Computed values

* Sr3Ag2 [R-3]: r2SCAN+rVV10 formation energy -0.21 eV atom⁻¹
* orthorhombic strontium digermanide: DFT-r2SCAN ε_∞ 13.23, lowest Γ-point optical vibrational wavenumber 49 cm^-1, wavenumber of the highest vibrational mode at the Brillouin zone center with TO–LO splitting 290 cm^-1, maximum principal static relative permittivity 21.8
* orthorhombic BaAg3Al5 [Cmcm, No. 63]: DFT-PBEsol formation energy -0.20 eV atom⁻¹
* tetragonal FePd8 [I4/mmm, No. 139]: DFT-r2SCAN formation energy -0.10 eV atom⁻¹
* beta-barium hexafluorozirconate: r2SCAN+rVV10 formation energy -4.20 eV atom⁻¹
* monoclinic lithium trivanadate (LiV3O8) [P21/m, No. 11]: DFT-HSE06 calculated min. direct gap 3.33 eV
* zinc-blende BP [F-43m]: DFT-r2SCAN absolute ratio of negative- to positive-Grüneisen mode contributions to thermal expansion at 300 K, calculated with r²SCAN 0.00 %, r2SCAN full-QHA average linear CTE at 300 K 3.2 10⁻⁶/K, highest linear thermal expansivity over all directions at 300 K from r2SCAN 3.1 10⁻⁶/K, lowest linear thermal expansion coefficient in any direction at 300 K (r2SCAN) 3.1 10⁻⁶/K, minimum axial CTE at 300 K (r2SCAN) 3.1 10⁻⁶/K [experiment: linear thermal expansion coefficient = 3.65 10⁻⁶/K (zincblende)]
* trigonal Li3LaBi2 [P-3m1, No. 164]: DFT-HSE06 (remark: without spin-orbit coupling) calculated E_gap 0.32 eV